Q: What does HISS+SOC give for GaAl₂Sb₃ (Cc)?
A: The calculated Eg is 1.6 eV.

Task: estimate the GGA-PBEsol result for MgAs₂P₂ (P2₁/c).
Answer: calculated Eg 0.0 eV

Q: What does HSE give for the AlHfNbO₆ (100) surface (P4₂nm) (9.3-Å-thick slab)?
A: The calculated Eg is 4.3 eV.

Q: What does r²SCAN give for HfIrIn (P6̄2m)?
A: The calculated Eg is 0.0 eV.